DFT results

## 4H-CSi (space group P6<sub>3</sub>mc, No. 186), vacant Si site adjacent to S replacing C, 4H polytype, charge -1, spin 1/2, on the hexagonal site of C and the quasi-cubic site of Si, about C1 symmetry, nucleus: C with 4 Si at 1.88 to 1.90 Å, 2.9 Å from the atom with the most spin
DFT-HSE06 results
smallest-magnitude principal value of the ¹³C hyperfine tensor: 14.7 MHz
intermediate-magnitude principal value of the ¹³C hyperfine tensor: 14.8 MHz
principal ¹³C hyperfine coupling constant of largest magnitude: 27.4 MHz
part of the ¹³C hyperfine constant a<sub>iso</sub> due to core-electron spin polarization: -4.07 MHz

## diamond (C), Mg–vacancy pair, charge -3, spin 1/2, about Ci symmetry, nucleus: C with 3 C at 1.49 to 1.51 Å and 1 Mg at 2.06 Å, 2.75 Å from the atom with the most spin, mean of 2 alike
DFT-HSE06 results
smallest-magnitude principal value of the ¹³C hyperfine tensor: 50.8 MHz
intermediate-magnitude principal value of the ¹³C hyperfine tensor: 51.2 MHz
principal ¹³C hyperfine coupling constant of largest magnitude: 111 MHz
part of the ¹³C hyperfine constant a<sub>iso</sub> due to core-electron spin polarization: -22.3 MHz